{"formula": "MoTi", "sg": "Pm-3m", "xc": "DFT (r2SCAN)", "D_calc [g/cc]": 7.62, "decomposition energy ΔE_d (compound minus competing phases) [meV/atom]": 115, "cohesion energy [eV per atom]": 5.16, "density of states at the Fermi level [per eV per atom]": 1.81}
{"formula": "FeSe3Sn", "sg": "P-1", "xc": "HSE06+D3", "E_form [eV per atom]": -0.53}
{"formula": "Ba4BiSbTe", "sg": "I2_12_12_1", "xc": "optB86b-vdW", "E_form [eV per atom]": -1.33}
{"formula": "CaCo2MgN2", "sg": "P-4m2", "xc": "DFT (PBEsol)", "V/N [Å³/atom]": 12.9}
{"formula": "K2Na7Sb3", "sg": "I4/mmm", "xc": "HSEsol", "calculated electronic band gap [eV]": 1.15}
{"formula": "(1 1 2)-oriented AlCo4Fe2Ge surface", "sg": "P4/mmm", "xc": "DFT (r2SCAN)", "γ_surf [J/m²]": 2.33}
{"formula": "Ba4Sb2Se", "sg": "I-42d", "xc": "r²SCAN+rVV10", "net spin moment [Bohr magnetons per atom]": 0.00}
{"formula": "PtSc2S4", "sg": "P21/c", "xc": "r²SCAN+rVV10", "net spin moment [Bohr magnetons per atom]": 0.00}